Compound; Symmetry; Case; Functional; Remark; Result
surface vacancy V_Ta on Si/Ta-terminated TaSi2(11-20) (C40 phase); -; ideal surface with the energetically preferred termination; PBEsol + transition-state theory with r²SCAN vibrations; "the same calculation in r2SCAN missed its lab check on pure metals' adatoms; a lower path may exist; a lower form of the defect may exist; this ideal face wouldn't be stable in equilibrium"; log10 of the defect's own diffusion coefficient in cm²/s at 300 °C (along [001]) -35.9
Sc1 Si1; Cmcm, No. 63; V_Sc–V_Si complex; PBEsol + transition-state theory with r²SCAN vibrations; "the same calculation in r2SCAN missed its lab check on diffusion in compounds; a lower path may exist"; log10 of the defect's own diffusion coefficient in cm²/s at 300 °C (along b) -18.6
the Ti vacancy on Si/Ti-terminated FeB-type TiSi(001); -; ideal cut, lowest-energy termination; r²SCAN + transition-state theory with r²SCAN vibrations; "this method missed its lab check on pure metals' adatoms; a lower path may exist; may include the magnetism of the slab's underside; uses lower magnetic states in which it wasn't relaxed; this ideal face wouldn't be stable in equilibrium"; "log10 of the defect's own diffusion coefficient in cm²/s at 300 °C (across [010]) -24.8; log10 of the surface mass-transport diffusivity δD in cm³/s at 100 °C (across [010], stoichiometric crystal) -57.3; log10 of the surface mass-transport diffusivity δD in cm³/s at 300 °C (across [010], stoichiometric crystal) -39.5; log10 of the surface mass-transport diffusivity δD in cm³/s at 400 °C (across [010], stoichiometric crystal) -34.6"